1. Dy2(SO3)2(SO4)·2H2O (C2/c): r²SCAN shifted to the HSE06 gap static refractive index n(0) 1.68, high-frequency dielectric constant 2.81, refractive index at a wavelength of 589 nm 1.69, optical birefringence (λ → ∞) 0.079, birefringence at 589 nm 0.084, V_d 61